Calculated properties

Compound & Space group & Functional & Average electron effective mass [m_e] \\
\hline
orthorhombic MgZn2S3 & Cmc21, no. 36 & r2SCAN+rVV10, without spin-orbit coupling, over all directions & 0.24 \\
InAlSe3 & P61 & HSE06 with spin-orbit coupling where it matters, over all directions & 0.50 \\
monoclinic Ga4SiO8 & C2/m, no. 12 & HSE06 with spin-orbit coupling where it matters, over all directions & 0.33 \\
orthorhombic Mg2ZnS3 & Cmc21, no. 36 & HSE06 with spin-orbit coupling where it matters, over all directions & 0.26 \\